Computed values

## clean Ru(0001), trichloro(cyclopentadienyl)hafnium adsorbed on a full inhibitor layer of butanethiol (bound by BuSH → C4H9S* + ½ H2; 5.7 per nm²), less one molecule per cell,, surface cell area 1.57 nm²
r2SCAN+rVV10 results
remark: not checked against measurements
molecular adsorption energy (negative if bound): -0.59 eV